Simulation summary

- ErSb on Cd2SeTe(110): DFT (r2SCAN) interface energy -0.452 J/m²
- Al contact to GaP(100): DFT (r2SCAN) interface energy 0.339 J/m²
- Ru2Si contact to AlGaSb2(110): DFT (r2SCAN) interface energy 0.831 J/m²
- Cd contact to SiGe(100): DFT (r2SCAN) interface energy 0.653 J/m²